Computed values

| compound | space group | functional | result |
|---|---|---|---|
| CaLaRhCu | Amm2 | r²SCAN | unscreened free-electron (Drude) plasma energy 3.53 eV; minimum unscreened plasma energy over polarizations 2.76 eV; energy of the lowest-lying plasmon 9.31 eV; plasmonic FOM (−Re ε/Im ε) at 633 nm 0.10; solar energy absorption of an opaque layer 45 %; daylight transmittance of a 10 nm film 31 % |
| Bi8Te3 | R-3m | r²SCAN+rVV10 | optical absorption per unit volume of a small spherical particle in water between 400 and 700 nm 6.9 μm²/μm³; optical absorption per unit volume of a small spherical particle in water between 700 and 1350 nm 2.3 μm²/μm³ |